Computed values

rev-vdW-DF2 with HSE06 band edges gives the point defect Pb_{Zn} in O4 Sn1 Zn2 in P4122, tetragonal (on the 4c site with 4 O neighbours at a mean 1.99 Å, with the pure elements as reservoirs) (remark: not checked against measurements) a defect formation energy E^f for a mid-gap Fermi level of 1.60 eV and a stable charge state q at midgap EF of 1 e.

r2SCAN with HSE06 band edges predicts that the point defect Mo_{i} in ferroelectric LiTaO3 in R3c, rhombohedral (with the pure elements as reservoirs) (remark: a lower state may be missing; an unsure finite-size correction; the guest may have taken a host atom's site; not checked against measurements) has a defect formation energy E^f for a mid-gap Fermi level of -1.07 eV and a stable charge state q at midgap EF of 5 e.

HSE06 hybrid DFT gives Ti on Al's site in ScAl7N8 in Cm (an ordered alloy, on the 2a site with 4 N neighbours at a mean 1.91 Å, with the pure elements as reservoirs) (remark: a hybrid suits this metal reservoir poorly; not checked against measurements) a defect formation energy E^f for a mid-gap Fermi level of -0.12 eV, a stable charge state q at midgap EF of 1 e, a defect formation energy of the +1 charge state for EF at the valence band edge of -2.81 eV, a defect formation energy of the 0 charge state for EF at the valence band edge of 0.67 eV and a defect formation energy of the -1 charge state for EF at the valence band edge of 5.39 eV.

HSE06 hybrid DFT predicts that interstitial Co in Si2ON2 in Cmc21 (with the pure elements as reservoirs) (remark: a lower state may be missing; a hybrid suits this metal reservoir poorly; not checked against measurements) has a defect formation energy E^f for a mid-gap Fermi level of 2.30 eV, a stable charge state q at midgap EF of 1 e, a defect formation energy of the +2 charge state for EF at the valence band edge of -2.89 eV, a defect formation energy of the +1 charge state for EF at the valence band edge of -1.00 eV, a defect formation energy of the -1 charge state for EF at the valence band edge of 8.30 eV and a defect formation energy of the -2 charge state for EF at the valence band edge of 13.79 eV.